DFT results

Q: What does r²SCAN give for AgSnF5(10-2) (No. 15) (F-terminated, with AgSnF3 beneath, from the bulk band edges)?
A: The electron affinity is 4.88 eV.